Relaxed structures from a DFT study of Pd on Ga's site in GaP (F-43m)

They can include metastable forms and reference structures, such as a clean host or a free molecule. Learned potentials proposed many of the starting structures, and made any amorphous part.

A periodic cell (Ga127P128Pd, charge -1, net moment 2 μB), relaxed in DD-r2SCAN (10.7% exact exchange):
256
Lattice="-10.8878 10.8878 10.8878 10.8878 -10.8878 10.8878 10.8878 10.8878 -10.8878" pbc="T T T"
P 9.526 9.527 -6.821
Ga 8.172 8.172 -5.457
Ga 5.447 5.447 -5.446
P 6.813 4.088 -4.087
P 12.248 4.086 -4.085
P 4.088 6.814 -4.087
P 9.53 6.81 -4.09
P 6.809 9.531 -4.09
P 4.085 12.249 -4.085
Ga 5.45 2.731 -2.726
Ga 10.889 2.725 -2.722
Ga 16.339 2.714 -2.712
Ga 13.611 5.445 -2.723
Ga 2.731 5.451 -2.726
Ga 8.173 5.451 -2.726
Ga 5.45 8.173 -2.726
Ga 10.891 8.169 -2.728
Ga 2.724 10.889 -2.722
Ga 8.169 10.892 -2.728
Ga 5.444 13.612 -2.723
Ga 2.714 16.34 -2.712
P 6.805 1.364 -1.361
P 12.249 1.363 -1.36
P 4.132 4.132 -1.369
P 9.529 4.087 -1.361
P 14.971 4.083 -1.361
P 1.363 6.806 -1.361
P 6.826 6.827 -1.364
P 12.249 6.807 -1.362
P 4.086 9.529 -1.361
P 9.533 9.533 -1.364
P 1.363 12.249 -1.36
P 6.806 12.25 -1.362
P 4.083 14.972 -1.361
P 1.434 1.435 -1.313
Ga 5.437 0.005 0.002
Ga 10.887 0 -0.002
Ga 8.165 2.724 -0.001
Ga 13.611 2.724 0.003
Ga 2.776 2.776 -0.017
Ga 0.004 5.438 0.002
Ga 10.889 5.448 0.002
Ga 5.473 5.473 -0.001
Ga 2.724 8.166 -0.001
Ga 8.178 8.179 0.003
Ga 5.447 10.889 0.002
Ga 2.724 13.612 0.003
P 1.315 -1.315 1.317
P -1.315 1.315 1.317
P 6.803 -1.361 1.36
P 12.248 -1.36 1.359
P 4.087 1.373 1.359
P 9.526 1.36 1.359
P 14.971 1.361 1.36
P 1.373 4.087 1.359
P 6.81 4.088 1.362
P 12.249 4.087 1.365
P -1.362 6.804 1.36
P 4.088 6.81 1.362
P 9.53 6.81 1.366
P 1.36 9.527 1.359
P 6.809 9.531 1.366
P -1.361 12.249 1.359
P 4.086 12.25 1.365
P 1.361 14.972 1.36
Ga 5.438 -2.722 2.721
Ga 10.888 -2.721 2.721
Ga 16.33 -2.72 2.719
Ga 2.697 -0.009 2.682
Ga 8.164 -0.002 2.72
Ga 13.61 0.002 2.72
Ga 19.078 0.009 2.681
Ga -0.01 2.698 2.682
Ga 5.445 2.72 2.719
Ga 10.887 2.721 2.721
Ga 16.336 2.722 2.721
Ga -2.723 5.439 2.721
Ga 2.719 5.445 2.719
Ga 8.168 5.445 2.724
Ga 13.608 5.45 2.73
Ga -0.003 8.165 2.72
Ga 5.444 8.168 2.724
Ga 10.888 8.169 2.734
Ga -2.722 10.888 2.721
Ga 2.72 10.888 2.721
Ga 8.169 10.888 2.734
Ga 0.002 13.611 2.72
Ga 5.449 13.609 2.73
Ga -2.72 16.33 2.719
Ga 2.722 16.337 2.721
Ga 0.009 19.078 2.681
P 6.803 -4.084 4.084
P 12.247 -4.08 4.082
P 4.076 -1.355 4.07
P 9.526 -1.362 4.084
P 14.968 -1.359 4.082
P 1.361 1.361 4.067
P 6.806 1.359 4.082
P 12.248 1.362 4.084
P 17.699 1.355 4.07
P -1.356 4.076 4.07
P 4.082 4.083 4.08
P 9.527 4.079 4.082
P 14.971 4.084 4.084
P -4.084 6.804 4.084
P 1.359 6.807 4.082
P 6.803 6.804 4.083
P 12.249 6.811 4.096
P -1.362 9.527 4.084
P 4.079 9.528 4.082
P 9.528 9.529 4.097
P -4.08 12.248 4.082
P 1.361 12.249 4.084
P 6.81 12.25 4.096
P -1.36 14.969 4.082
P 4.083 14.972 4.084
P 1.355 17.7 4.07
Ga 5.447 -5.448 5.448
Ga 10.892 -5.442 5.447
Ga 2.721 -2.721 5.43
Ga 8.165 -2.724 5.446
Ga 13.61 -2.718 5.443
Ga -0.001 0 5.424
Ga 5.437 -0.004 5.435
Ga 10.887 0 5.445
Ga 16.337 0.004 5.435
Ga -2.722 2.721 5.43
Ga 2.715 2.715 5.431
Ga 8.164 2.718 5.443
Ga 13.61 2.724 5.446
Ga -5.448 5.448 5.448
Ga -0.005 5.438 5.435
Ga 5.44 5.44 5.441
Ga 10.883 5.442 5.447
Ga -2.725 8.166 5.446
Ga 2.717 8.165 5.443
Ga -5.443 10.892 5.447
Ga -0.001 10.888 5.445
Ga 5.441 10.883 5.447
Ga -2.718 13.611 5.443
Ga 2.724 13.61 5.446
Ga 0.004 16.338 5.435
Ga 8.161 8.162 5.452
P 6.807 -6.808 6.812
P 12.253 -6.795 6.804
P 4.081 -4.081 6.8
P 9.526 -4.084 6.807
P 1.36 -1.36 6.795
P 6.801 -1.361 6.803
P 12.248 -1.36 6.807
P -1.361 1.36 6.795
P 4.078 1.357 6.798
P 9.527 1.36 6.807
P -4.082 4.081 6.8
P 1.356 4.078 6.798
P 6.799 4.074 6.801
P 12.249 4.084 6.807
P -6.808 6.808 6.812
P -1.362 6.802 6.803
P 4.073 6.799 6.801
P 9.521 6.795 6.804
P -4.084 9.526 6.807
P 1.36 9.527 6.807
P 6.794 9.522 6.804
P -1.361 12.249 6.807
P 4.083 12.25 6.807
P -6.796 12.254 6.804
Ga 10.931 -8.175 8.201
Ga 8.173 -5.452 8.175
Ga 5.443 -2.724 8.165
Ga 10.888 -2.724 8.168
Ga 2.718 -0.004 8.16
Ga 8.163 -0.001 8.165
Ga -0.004 2.719 8.16
Ga 5.436 2.715 8.162
Ga 10.887 2.724 8.168
Ga -2.725 5.443 8.165
Ga 2.714 5.437 8.162
Ga 8.156 5.437 8.162
Ga -5.453 8.174 8.175
Ga -0.002 8.163 8.165
Ga 5.436 8.156 8.162
Ga 10.844 8.175 8.201
Ga 8.175 10.844 8.201
Ga -8.176 10.931 8.201
Ga -2.724 10.888 8.168
Ga 2.723 10.887 8.168
P 9.533 -6.81 9.531
P 6.804 -4.084 9.527
P 4.08 -1.362 9.526
P 9.524 -1.362 9.528
P 1.354 1.354 9.524
P 6.801 1.359 9.527
P -1.362 4.081 9.526
P 4.06 4.061 9.524
P 9.524 4.082 9.527
P -4.085 6.805 9.527
P 1.358 6.801 9.527
P 6.755 6.756 9.519
P 12.241 6.81 9.531
P -6.811 9.534 9.531
P -1.362 9.524 9.528
P 4.081 9.524 9.527
P 6.81 12.242 9.531
P 9.452 9.453 9.574
Ga 8.194 -8.194 10.9
Ga 5.448 -5.448 10.891
Ga 2.721 -2.722 10.891
Ga 8.163 -2.724 10.891
Ga -0.001 0 10.891
Ga 5.44 -0.001 10.89
Ga 10.887 0 10.886
Ga -2.722 2.722 10.891
Ga 2.708 2.709 10.891
Ga 8.163 2.722 10.887
Ga -5.449 5.448 10.891
Ga -0.002 5.44 10.89
Ga 5.414 5.415 10.887
Ga 10.883 5.45 10.89
Ga 8.111 8.111 10.87
Ga -8.195 8.194 10.9
Ga -2.725 8.164 10.891
Ga 2.722 8.163 10.887
Ga 5.449 10.883 10.89
P 6.812 -6.812 12.245
P 6.799 4.078 12.25
P -6.813 6.812 12.245
P 4.077 6.8 12.25
P 9.514 6.801 12.246
P 6.8 9.515 12.246
P 4.083 -4.084 12.251
P 1.36 -1.361 12.255
P 6.801 -1.362 12.252
P -1.361 1.361 12.255
P 4.078 1.357 12.254
P -4.084 4.084 12.251
P 1.356 4.078 12.254
P -1.362 6.801 12.252
Ga 5.438 -2.721 13.618
Ga 2.718 0 13.622
Ga -0.001 2.719 13.622
Ga 5.443 2.72 13.612
Ga -2.721 5.438 13.618
Ga 2.719 5.443 13.612
P 4.077 -1.362 14.984
P 1.358 1.359 14.985
P -1.362 4.077 14.984
P 4.083 4.084 14.971
P 6.805 6.805 14.968
Ga 2.725 2.726 16.339
Ga 2.706 -2.706 16.363
Ga -0.001 0 16.361
Ga -2.707 2.706 16.362
P 1.35 -1.351 17.736
P -1.351 1.351 17.736
Pd -0.001 0 21.633

A periodic cell (Ga127P128Pd, charge -2, net moment 1 μB), relaxed in DD-r2SCAN (10.7% exact exchange):
256
Lattice="-10.8878 10.8878 10.8878 10.8878 -10.8878 10.8878 10.8878 10.8878 -10.8878" pbc="T T T"
P 12.248 9.525 -9.525
P 9.526 12.248 -9.524
Ga 10.886 8.168 -8.158
Ga 8.167 10.886 -8.156
P 6.804 6.805 -6.797
P 12.247 6.806 -6.801
P 9.526 9.527 -6.797
P 6.804 12.244 -6.795
Ga 10.873 5.458 -5.426
Ga 8.169 8.162 -5.42
Ga 5.464 10.867 -5.415
Ga 5.444 16.324 -5.439
P 12.243 4.088 -4.078
P 9.524 6.807 -4.061
P 6.817 9.514 -4.05
P 4.09 12.241 -4.075
P 6.804 14.961 -4.078
Ga 10.875 2.735 -2.71
Ga 16.326 2.728 -2.715
Ga 8.115 5.443 -2.72
Ga 13.596 5.456 -2.71
Ga 5.487 8.103 -2.679
Ga 10.888 8.216 -2.72
Ga 8.228 10.844 -2.679
Ga 2.75 10.867 -2.701
Ga 5.464 13.581 -2.701
Ga 2.726 16.324 -2.721
P 6.803 1.366 -1.363
P 12.244 1.365 -1.357
P 17.692 1.361 -1.36
P 4.055 4.054 -1.365
P 9.519 4.095 -1.367
P 14.966 4.087 -1.357
P 1.368 6.805 -1.361
P 12.236 6.812 -1.367
P 1.37 12.244 -1.361
P 4.087 14.961 -1.361
P 1.362 17.69 -1.362
P 6.821 6.751 -1.345
P 4.115 9.514 -1.348
P 9.581 9.51 -1.345
P 6.817 12.216 -1.348
Ga 5.445 5.444 -0.05
Pd 8.115 8.217 -0.05
Ga 10.888 10.886 -0.05
Ga 5.445 0.005 -0.004
Ga 10.885 0.006 0.005
Ga 16.33 0.001 0.004
Ga 2.708 2.708 -0.008
Ga 8.163 2.742 -0.002
Ga 13.599 2.732 0.009
Ga 0.008 5.446 -0.002
Ga 16.325 5.446 0.005
Ga 10.837 5.494 0.019
Ga 2.746 8.162 0.004
Ga 13.589 8.168 -0.002
Ga 0.009 10.886 0.002
Ga 2.725 13.606 0.01
Ga 8.169 13.585 0.004
Ga -0.002 16.334 0.002
Ga 5.445 16.322 0.002
Ga 5.487 10.844 0.063
P 9.456 6.875 1.292
P 6.809 -1.358 1.357
P 12.249 -1.36 1.364
P 17.692 -1.36 1.365
P 4.083 1.363 1.359
P 9.525 1.368 1.36
P 14.968 1.363 1.363
P 1.364 4.084 1.36
P 6.798 4.095 1.354
P 12.235 4.096 1.352
P 17.691 4.082 1.364
P -1.358 6.807 1.359
P 4.104 6.807 1.359
P 14.963 6.806 1.36
P 1.368 9.527 1.361
P 6.822 9.51 1.416
P 12.236 9.533 1.354
P -1.359 12.248 1.361
P 9.524 12.227 1.359
P 4.081 12.251 1.364
P 1.358 14.973 1.361
P 6.805 14.963 1.361
P -1.363 17.694 1.364
Ga 16.333 -2.724 2.731
Ga 2.727 0.003 2.718
Ga 8.171 0.006 2.72
Ga 13.614 -0.001 2.73
Ga 0.004 2.727 2.719
Ga 5.455 2.735 2.71
Ga 10.887 2.735 2.722
Ga 16.332 2.717 2.73
Ga -2.72 5.446 2.72
Ga 13.596 5.444 2.722
Ga 2.739 5.458 2.708
Ga 8.184 5.493 2.673
Ga 10.838 8.147 2.673
Ga 0.008 8.168 2.72
Ga 5.445 8.216 2.723
Ga 2.725 10.893 2.731
Ga 8.115 10.886 2.723
Ga -0.003 13.615 2.727
Ga 5.438 13.606 2.731
Ga -2.725 16.333 2.73
Ga 2.717 16.335 2.727
P 6.806 -4.084 4.083
P 4.098 -1.359 4.07
P 9.529 -1.36 4.084
P 14.975 -1.361 4.092
P 1.365 1.365 4.077
P 6.808 1.365 4.079
P 12.249 1.364 4.084
P -1.361 4.086 4.08
P 4.087 4.088 4.078
P 9.518 4.096 4.07
P 14.967 4.082 4.084
P -4.085 6.802 4.084
P 1.364 6.806 4.082
P 6.798 6.812 4.071
P 12.235 6.814 4.07
P -1.36 9.525 4.083
P 4.055 9.532 4.112
P 9.519 9.533 4.071
P 1.355 12.253 4.088
P 6.8 12.277 4.112
P -1.362 14.972 4.087
P 4.078 14.976 4.088
Ga 5.44 -5.44 5.449
Ga 2.735 -2.713 5.431
Ga 8.167 -2.722 5.444
Ga 13.612 -2.732 5.447
Ga 0.008 0.006 5.447
Ga 5.45 0.005 5.438
Ga 10.895 -0.001 5.449
Ga -2.713 2.719 5.447
Ga 2.729 2.729 5.437
Ga 8.174 2.731 5.435
Ga 0.004 5.447 5.439
Ga 10.887 5.444 5.431
Ga 5.455 5.456 5.431
Ga -2.722 8.164 5.444
Ga 8.163 8.168 5.424
Ga 13.6 8.157 5.435
Ga -0.004 10.891 5.449
Ga 5.434 10.897 5.444
Ga 10.876 10.877 5.431
Ga -2.731 13.596 5.431
Ga 13.617 2.714 5.452
Ga 2.708 8.174 5.458
Ga 2.714 13.617 5.451
P 6.803 -6.791 6.82
P 4.08 -4.081 6.806
P 9.529 -4.082 6.806
P 14.968 -4.086 6.803
P 1.39 -1.356 6.777
P 6.805 -1.36 6.805
P 12.258 -1.361 6.81
P -1.358 1.363 6.803
P 4.091 1.367 6.799
P 9.528 1.363 6.803
P 1.365 4.089 6.801
P 6.808 4.087 6.801
P 12.249 4.082 6.802
P -1.362 6.802 6.806
P 4.083 6.807 6.803
P 9.526 6.806 6.798
P 14.969 6.803 6.803
P -4.084 9.526 6.805
P 1.347 9.529 6.82
P 6.802 9.529 6.8
P 12.245 9.523 6.801
P 9.524 12.248 6.803
P -1.364 12.251 6.806
P 4.076 12.255 6.814
P -4.088 14.942 6.777
Ga 13.613 -5.452 8.16
Ga 8.165 -5.436 8.175
Ga 5.438 -2.718 8.167
Ga 10.897 -2.724 8.168
Ga 2.721 0.009 8.157
Ga 8.169 0.001 8.165
Ga 0.008 2.718 8.16
Ga 5.45 2.728 8.161
Ga 10.895 2.717 8.167
Ga -2.721 5.435 8.168
Ga 2.726 5.448 8.163
Ga 8.171 5.446 8.16
Ga -5.445 8.162 8.165
Ga -0.008 8.166 8.175
Ga 5.445 8.17 8.161
Ga 10.886 8.161 8.16
Ga -2.726 10.893 8.167
Ga 2.716 10.893 8.173
Ga 8.162 10.886 8.161
Ga -5.454 13.61 8.157
P 9.528 -6.804 9.529
P 6.802 -4.079 9.532
P 4.077 -1.359 9.525
P 9.53 -1.36 9.527
P 1.389 1.389 9.522
P 6.805 1.361 9.527
P -1.362 4.075 9.527
P 4.097 4.096 9.525
P 9.529 4.082 9.526
P -4.084 6.801 9.527
P 1.36 6.804 9.529
P 6.809 6.809 9.524
P -6.806 9.526 9.527
P -1.366 9.53 9.532
P 4.082 9.527 9.528
P 9.522 9.522 9.524
Ga 8.166 -8.166 10.89
Ga 8.167 -2.721 10.887
Ga 5.438 -0.001 10.884
Ga 2.735 2.735 10.879
Ga 8.167 2.722 10.888
Ga -0.002 5.436 10.886
Ga 5.452 5.452 10.888
Ga -8.166 8.164 10.888
Ga -2.724 8.164 10.887
Ga 2.721 8.166 10.89
Ga 8.164 8.167 10.89
Ga 10.879 10.879 10.888
P 6.802 -1.366 12.245
P 4.08 1.36 12.247
P 1.359 4.079 12.248
P -6.804 6.802 12.248
P -1.363 6.802 12.247
P 6.806 4.083 12.25
P 4.084 6.805 12.252
Ga 5.437 -2.727 13.608
Ga 2.708 -0.011 13.598
Ga 8.165 -0.009 13.602
Ga -0.015 2.704 13.596
Ga 5.44 2.717 13.606
Ga -2.725 5.436 13.608
Ga 2.716 5.439 13.607
Ga -5.436 8.166 13.602
Ga -0.003 8.164 13.608
P 4.078 -1.365 14.967
P 6.803 1.346 14.957
P 1.356 1.356 14.966
P -1.362 4.079 14.97
P 4.078 4.078 14.965
P 1.357 6.805 14.968
Ga 5.438 -0.007 16.326
Ga -2.731 2.735 16.346
Ga 2.714 2.715 16.325
Ga -0.003 5.439 16.327
Ga 5.438 5.435 16.335
P 4.076 1.352 17.687
P 1.355 4.078 17.689
Ga 2.716 -0.007 19.049
Ga -0.004 2.717 19.051
P 1.347 1.346 20.413

A periodic cell (Ga127P128Pd, net moment 3 μB), relaxed in r2SCAN:
256
Lattice="-10.9039 10.9039 10.9039 10.9039 -10.9039 10.9039 10.9039 10.9039 -10.9039" pbc="T T T"
Ga 10.906 8.183 -8.182
Ga 8.182 10.907 -8.182
P 6.815 6.816 -6.815
P 12.268 6.813 -6.813
P 9.541 9.542 -6.817
P 6.813 12.268 -6.813
Ga 5.452 5.452 -5.452
Ga 10.902 5.451 -5.451
Ga 8.179 8.179 -5.454
Ga 5.451 10.903 -5.451
P 6.815 4.089 -4.089
P 12.267 4.088 -4.088
P 4.089 6.815 -4.089
P 9.54 6.815 -4.089
P 6.815 9.541 -4.089
P 4.088 12.267 -4.088
Ga 5.451 2.726 -2.726
Ga 10.903 2.725 -2.725
Ga 16.357 2.725 -2.724
Ga 2.726 5.452 -2.726
Ga 8.178 5.452 -2.726
Ga 13.629 5.452 -2.726
Ga 5.452 8.178 -2.726
Ga 10.904 8.178 -2.726
Ga 2.725 10.903 -2.725
Ga 8.177 10.904 -2.726
Ga 5.451 13.63 -2.726
Ga 2.724 16.358 -2.724
P 1.361 1.362 -1.361
P 6.814 1.363 -1.363
P 12.267 1.363 -1.363
P 17.721 1.362 -1.362
P 4.09 4.091 -1.364
P 9.54 4.089 -1.363
P 14.993 4.088 -1.363
P 1.362 6.814 -1.363
P 6.815 6.815 -1.363
P 12.266 6.815 -1.363
P 4.088 9.541 -1.363
P 9.54 9.541 -1.363
P 1.362 12.267 -1.363
P 6.814 12.267 -1.363
P 4.088 14.993 -1.363
P 1.362 17.721 -1.362
Pd -0.001 0 0
Ga 5.449 0 0
Ga 10.903 0 0
Ga 16.358 0 0
Ga 2.721 2.721 -0.003
Ga 8.177 2.726 0
Ga 13.63 2.726 0.001
Ga -0.001 5.449 0
Ga 5.452 5.453 0.001
Ga 10.903 5.452 0
Ga 2.725 8.177 0
Ga 8.178 8.178 0.001
Ga -0.001 10.904 0
Ga 5.451 10.904 0
Ga 2.725 13.631 0.001
Ga -0.001 16.358 0
P 1.361 -1.362 1.362
P 6.814 -1.363 1.363
P 12.267 -1.363 1.363
P 17.721 -1.362 1.362
P -1.362 1.362 1.362
P 4.086 1.362 1.362
P 9.54 1.363 1.363
P 14.993 1.363 1.363
P 1.362 4.086 1.362
P 6.814 4.088 1.363
P 12.266 4.089 1.363
P -1.363 6.814 1.363
P 4.088 6.815 1.363
P 9.54 6.815 1.363
P 1.362 9.54 1.363
P 6.814 9.541 1.363
P -1.363 12.267 1.363
P 4.088 12.267 1.363
P 1.362 14.994 1.363
P -1.363 17.721 1.362
Ga 5.451 -2.726 2.726
Ga 10.903 -2.725 2.726
Ga 16.357 -2.725 2.725
Ga 2.721 -0.003 2.721
Ga 8.177 -0.001 2.726
Ga 13.63 0.001 2.726
Ga -0.004 2.721 2.721
Ga 5.449 2.725 2.725
Ga 10.904 2.725 2.726
Ga 16.355 2.726 2.726
Ga -2.727 5.452 2.726
Ga 2.724 5.45 2.725
Ga 8.177 5.452 2.726
Ga 13.629 5.452 2.726
Ga -0.001 8.177 2.726
Ga 5.451 8.178 2.726
Ga 10.903 8.178 2.727
Ga -2.726 10.903 2.726
Ga 2.725 10.904 2.726
Ga 8.177 10.903 2.727
Ga 0 13.631 2.726
Ga 5.452 13.63 2.726
Ga -2.725 16.358 2.725
Ga 2.726 16.356 2.726
P 6.815 -4.089 4.09
P 12.267 -4.088 4.089
P 4.09 -1.364 4.091
P 9.54 -1.363 4.089
P 14.993 -1.363 4.089
P 1.362 1.362 4.087
P 6.814 1.363 4.089
P 12.266 1.363 4.089
P -1.365 4.091 4.091
P 4.088 4.088 4.089
P 9.54 4.088 4.089
P 14.992 4.089 4.09
P -4.09 6.815 4.09
P 1.363 6.815 4.089
P 6.814 6.814 4.089
P 12.266 6.815 4.09
P -1.364 9.541 4.089
P 4.088 9.541 4.089
P 9.54 9.541 4.09
P -4.089 12.267 4.089
P 1.362 12.267 4.089
P 6.815 12.267 4.09
P -1.364 14.993 4.089
P 4.089 14.992 4.09
Ga -0.001 0 5.45
Ga 5.452 -5.452 5.453
Ga 10.902 -5.451 5.451
Ga 2.726 -2.726 5.452
Ga 8.178 -2.726 5.452
Ga 13.629 -2.726 5.452
Ga 5.452 0.001 5.453
Ga 10.903 0 5.452
Ga -2.727 2.726 5.452
Ga 2.724 2.725 5.45
Ga 8.177 2.726 5.452
Ga 13.629 2.726 5.452
Ga -5.453 5.452 5.453
Ga 0.001 5.453 5.453
Ga 5.451 5.451 5.452
Ga 10.905 5.451 5.451
Ga -2.727 8.178 5.452
Ga 2.725 8.178 5.452
Ga 8.177 8.178 5.452
Ga -5.452 10.903 5.451
Ga -0.001 10.904 5.452
Ga 5.45 10.905 5.451
Ga -2.726 13.63 5.452
Ga 2.725 13.63 5.452
P 6.815 -6.816 6.816
P 12.268 -6.813 6.813
P 4.089 -4.089 6.816
P 9.54 -4.089 6.816
P 1.362 -1.363 6.814
P 6.815 -1.363 6.816
P 12.266 -1.363 6.815
P -1.363 1.363 6.814
P 4.088 1.363 6.815
P 9.54 1.363 6.815
P -4.09 4.089 6.816
P 1.363 4.088 6.815
P 6.814 4.089 6.815
P 12.266 4.089 6.816
P -6.816 6.816 6.816
P -1.364 6.815 6.816
P 4.088 6.814 6.815
P 9.539 6.813 6.813
P -4.09 9.541 6.816
P 1.362 9.541 6.815
P 6.813 9.539 6.813
P -6.814 12.268 6.813
P -1.364 12.267 6.815
P 4.089 12.267 6.816
Ga 10.906 -8.183 8.183
Ga 8.179 -5.454 8.179
Ga 5.452 -2.726 8.178
Ga 10.904 -2.727 8.178
Ga 2.725 -0.001 8.177
Ga 8.178 0 8.179
Ga -0.001 2.726 8.177
Ga 5.451 2.726 8.178
Ga 10.903 2.727 8.178
Ga -2.727 5.452 8.178
Ga 2.725 5.452 8.178
Ga 8.177 5.452 8.178
Ga -5.454 8.179 8.179
Ga 0 8.178 8.179
Ga 5.451 8.178 8.178
Ga 10.9 8.183 8.183
Ga -8.183 10.907 8.183
Ga -2.727 10.904 8.178
Ga 2.726 10.903 8.178
Ga 8.182 10.901 8.183
P 9.541 -6.818 9.542
P 6.815 -4.089 9.541
P 4.088 -1.363 9.541
P 9.54 -1.363 9.541
P 1.362 1.363 9.541
P 6.814 1.363 9.541
P -1.364 4.089 9.541
P 4.088 4.088 9.541
P 9.54 4.09 9.541
P -4.09 6.815 9.541
P 1.362 6.815 9.541
P 6.813 6.813 9.54
P -6.818 9.542 9.542
P -1.364 9.541 9.541
P 4.089 9.541 9.541
P 9.542 9.542 9.542
Ga 8.182 -8.183 10.907
Ga 5.45 -5.451 10.903
Ga 2.725 -2.725 10.904
Ga 8.178 -2.727 10.905
Ga -0.001 0 10.904
Ga 5.451 0 10.904
Ga -2.726 2.725 10.904
Ga 2.725 2.725 10.905
Ga 8.177 2.727 10.904
Ga -5.452 5.451 10.903
Ga -0.001 5.452 10.904
Ga 5.45 5.451 10.905
Ga -8.183 8.183 10.907
Ga -2.727 8.178 10.905
Ga 2.726 8.178 10.904
Ga 8.182 8.183 10.901
P 6.813 -6.813 12.269
P 4.088 -4.088 12.267
P 1.362 -1.363 12.268
P 6.814 -1.363 12.267
P -1.363 1.363 12.268
P 4.088 1.363 12.267
P -4.089 4.088 12.267
P 1.362 4.089 12.267
P 6.815 4.089 12.267
P -6.814 6.813 12.269
P -1.364 6.815 12.267
P 4.089 6.815 12.267
Ga 5.451 -2.726 13.63
Ga 2.725 0.001 13.631
Ga 0 2.726 13.631
Ga 5.452 2.726 13.63
Ga -2.726 5.452 13.63
Ga 2.726 5.452 13.63
P 4.088 -1.363 14.993
P 1.362 1.363 14.994
P -1.364 4.088 14.993
P 4.089 4.089 14.993
Ga 2.724 -2.725 16.358
Ga -0.001 0 16.359
Ga -2.725 2.725 16.358
Ga 2.726 2.726 16.356
P 1.362 -1.362 17.722
P -1.363 1.362 17.722
